First-principles data

When Hf(NMe2)4 adsorbed on TiN(111), with a full layer of O in the places of the next N (0.68 intact molecules per nm²) is calculated with vdW-DF2 (remark: an idealized termination; a bond of the surface opens), the minimum N-Ti distance between adsorbate N and surface Ti is 2.10 Å.